Ba2PdCrO6 in P-3m1 by r²SCAN (remark: has imaginary modes; without LO-TO splitting) → highest optical phonon frequency at Γ 635 cm-1
palladium indium selenide (Pd8In2Se) in P4/mmm, No. 123 by r²SCAN (remark: without LO-TO splitting) → highest optical phonon frequency at Γ 205 cm-1
neodymium tantalum oxide (Nd3TaO7) in Cmcm, No. 63 by r²SCAN (remark: has imaginary modes; without LO-TO splitting) → highest optical phonon frequency at Γ 873 cm-1
thallium niobium selenide (Tl3NbSe4) in I-43m, No. 217 by r2SCAN+rVV10 (remark: without LO-TO splitting) → highest optical phonon frequency at Γ 314 cm-1
RuSbAs in Pmn2_1, No. 31 by r²SCAN (remark: without LO-TO splitting) → highest optical phonon frequency at Γ 273 cm-1
copper manganese chromium selenide (CuMnCr4Se8) in F-43m, No. 216 by r²SCAN (remark: without LO-TO splitting) → highest optical phonon frequency at Γ 275 cm-1
lithium barium iridium oxide (LiBa3IrO6) in C2/c, No. 15 by r²SCAN (remark: without LO-TO splitting) → highest optical phonon frequency at Γ 661 cm-1
rhodium trifluoride in Fd-3m, No. 227 by r²SCAN (remark: without LO-TO splitting) → highest optical phonon frequency at Γ 590 cm-1
barium indium gallium oxide (Ba2InGaO5) in Imma, No. 74 by r²SCAN (remark: without LO-TO splitting) → highest optical phonon frequency at Γ 791 cm-1
yttrium silver oxide (Y3AgO6) in P-1, No. 2 by r²SCAN (remark: without LO-TO splitting) → highest optical phonon frequency at Γ 617 cm-1
barium bismuth oxide (Ba10Bi4O3) in I4/mmm, No. 139 by r2SCAN+rVV10 (remark: without LO-TO splitting) → highest optical phonon frequency at Γ 253 cm-1
neodymium beryllium chromium sulfide (Nd3BeCrS7) in P6_3, No. 173 by r²SCAN (remark: without LO-TO splitting) → highest optical phonon frequency at Γ 533 cm-1
ordered Sr0.75Ca0.25SnO3 in Pm, No. 6 by r²SCAN (remark: without LO-TO splitting) → highest optical phonon frequency at Γ 744 cm-1
palladium zirconium oxide (Pd2ZrO6) in P-31m, No. 162 by r²SCAN (remark: without LO-TO splitting) → highest optical phonon frequency at Γ 728 cm-1
rubidium calcium europium antimonide (Rb2CaEuSb2) in P-4m2, No. 115 by r2SCAN+rVV10 (remark: without LO-TO splitting) → highest optical phonon frequency at Γ 174 cm-1
Sc5GeTe4 in I4/m, No. 87 by r²SCAN (remark: without LO-TO splitting) → highest optical phonon frequency at Γ 255 cm-1